Computed values

- ordered Sn₀.₅Ge₀.₅Si₂N₄ (Pm): GGA-PBE calculated largest gap near E_F 2.656 eV, calculated HOMO-LUMO gap 2.656 eV
- MgGe2Br6 (P-3m1): LAK calculated largest gap near E_F 2.840 eV, calculated HOMO-LUMO gap 2.840 eV
- InAlSe₃ (R3c), neutral Al-site vacancy (VAl), 30-atom cell: GGA-PBEsol calculated largest gap near E_F 0.218 eV, calculated HOMO-LUMO gap 0.000 eV
- AgNO₂ (Imm2), C on the N site (CN), 1 in 8: rVV10 (remark: doubtful) calculated largest gap near E_F 0.308 eV